At the PBE level, GeTiO4 in Cmmm shows a lowest Γ-point phonon frequency excluding acoustic modes (imaginary reported as negative) of 66.70 cm⁻¹.
At the PBE level, A15 V3As (+1% (110) biaxial strain) shows a lowest Γ-point phonon frequency excluding acoustic modes (imaginary reported as negative) of 140.8 cm⁻¹.
At the PET-OMat-S (machine-learned potential) level, Ca2TiSnO6 in P4/mmm shows a lowest Γ-point phonon frequency excluding acoustic modes (imaginary reported as negative) of -169.8 cm⁻¹.
According to PBEsol, Cd5MgS5Se in P31m has a lowest Γ-point phonon frequency excluding acoustic modes (imaginary reported as negative) of 42.76 cm⁻¹.
At the MACE-MPA-0 (machine-learned potential) level, InGaPSb in R3m (+0.75% (0001) biaxial strain) shows a lowest Γ-point phonon frequency excluding acoustic modes (imaginary reported as negative) of 47.64 cm⁻¹.
At the PBEsol level, SnSi2Ge3 in I-4m2 shows a lowest Γ-point phonon frequency excluding acoustic modes (imaginary reported as negative) of 57.93 cm⁻¹.
According to PBE, scheelite lanthanum niobate (pressure: 9 GPa) has a lowest Γ-point phonon frequency excluding acoustic modes (imaginary reported as negative) of 78.75 cm⁻¹.
At the r²SCAN level, copper(II) oxide in P4_2/mmc shows a lowest Γ-point phonon frequency excluding acoustic modes (imaginary reported as negative) of 177.3 cm⁻¹.
According to PET-OMat-S (machine-learned potential), K3LuI6 in Fm-3m has a lowest Γ-point phonon frequency excluding acoustic modes (imaginary reported as negative) of -47.87 cm⁻¹.
According to LDA, rutile nickel(II) fluoride in P4_2/mnm has a lowest Γ-point phonon frequency excluding acoustic modes (imaginary reported as negative) of 38.49 cm⁻¹.
According to LDA, rhombohedral germanium monoselenide has a lowest Γ-point phonon frequency excluding acoustic modes (imaginary reported as negative) of 85.98 cm⁻¹.
According to MACE-MPA-0 (machine-learned potential), Ta3Nb5 in Pmmm has a lowest Γ-point phonon frequency excluding acoustic modes (imaginary reported as negative) of 62.74 cm⁻¹.
At the PBEsol level, TiSiC2 in P6_3mc shows a lowest Γ-point phonon frequency excluding acoustic modes (imaginary reported as negative) of 103.0 cm⁻¹.
At the PBE level, Li2PdI6 in I4/mmm shows a lowest Γ-point phonon frequency excluding acoustic modes (imaginary reported as negative) of -189.3 cm⁻¹.
According to LDA, a two-dimensional structure of zirconium ditelluride has a lowest Γ-point phonon frequency excluding acoustic modes (imaginary reported as negative) of 98.88 cm⁻¹.
According to SevenNet-0 (machine-learned potential), platinum silicide in P2_13 has a lowest Γ-point phonon frequency excluding acoustic modes (imaginary reported as negative) of 15.55 cm⁻¹.
According to LDA, delta-WN in P-6m2 (-0.75% biaxial strain in the (0001) plane) has a lowest Γ-point phonon frequency excluding acoustic modes (imaginary reported as negative) of 503.8 cm⁻¹.
According to Tersoff (force field), GeSi2 in I-4m2 (-0.5% (001) biaxial strain) has a lowest Γ-point phonon frequency excluding acoustic modes (imaginary reported as negative) of 150.5 cm⁻¹.
At the PET-OMat-S (machine-learned potential) level, TiPt2Se4Te2 in C2/m (remark: doubtful: it relaxed to a cell whose proportions differ from the given one's by over 8%) shows a lowest Γ-point phonon frequency excluding acoustic modes (imaginary reported as negative) of -105.0 cm⁻¹.
According to LDA, a sheet of ZrPI (+1% biaxial strain in its plane) has a lowest Γ-point phonon frequency excluding acoustic modes (imaginary reported as negative) of 92.03 cm⁻¹.
According to PET-OMat-S+D3(BJ) (machine-learned potential), InGaSeTe in P-6m2 has a lowest Γ-point phonon frequency excluding acoustic modes (imaginary reported as negative) of 20.87 cm⁻¹.
At the PBEsol level, Mg3PAs in Pmm2 (+2% biaxial strain in the (001) plane) shows a lowest Γ-point phonon frequency excluding acoustic modes (imaginary reported as negative) of 103.2 cm⁻¹.
At the PBEsol level, yttrium orthoaluminate in Imma shows a lowest Γ-point phonon frequency excluding acoustic modes (imaginary reported as negative) of 118.5 cm⁻¹.
At the SevenNet-0 (machine-learned potential) level, GePbCSn in Pmm2 (remark: doubtful: it relaxed to a cell whose proportions differ from the given one's by over 8%) shows a lowest Γ-point phonon frequency excluding acoustic modes (imaginary reported as negative) of 62.10 cm⁻¹.
At the r²SCAN level, ordered InAs0.75P0.25 in P-43m (+2.4% (001) biaxial strain) (remark: doubtful: differences from other cells or methods may come from unequal k-meshes, smearings or other settings) shows a lowest Γ-point phonon frequency excluding acoustic modes (imaginary reported as negative) of 56.36 cm⁻¹.
At the SevenNet-l3i5 (machine-learned potential) level, MgNiZn in Imma shows a lowest Γ-point phonon frequency excluding acoustic modes (imaginary reported as negative) of 53.25 cm⁻¹.
At the rVV10 level, MoHfS4 in P-6m2 shows a lowest Γ-point phonon frequency excluding acoustic modes (imaginary reported as negative) of 22.00 cm⁻¹.
At the PBE level, TiGa3N4 in Pm-3m shows a lowest Γ-point phonon frequency excluding acoustic modes (imaginary reported as negative) of 141.2 cm⁻¹.
According to PET-OMAD-S (machine-learned potential), CsCl-type ScRu (+2% (111) biaxial strain) has a lowest Γ-point phonon frequency excluding acoustic modes (imaginary reported as negative) of 202.4 cm⁻¹.
At the PBE level, CdZn3S3Se in Cm (+0.8% (001) biaxial strain) shows a lowest Γ-point phonon frequency excluding acoustic modes (imaginary reported as negative) of 52.91 cm⁻¹, a mean clamped-ion dielectric constant of 6.269 and a mean long-wavelength refractive index of 2.504.
According to r²SCAN, CsAu3Se2 in P-3m1 has a lowest Γ-point phonon frequency excluding acoustic modes (imaginary reported as negative) of 35.02 cm⁻¹.
According to PBEsol, LiCuO2 in C2/m (at 10 GPa) has a lowest Γ-point phonon frequency excluding acoustic modes (imaginary reported as negative) of 212.0 cm⁻¹.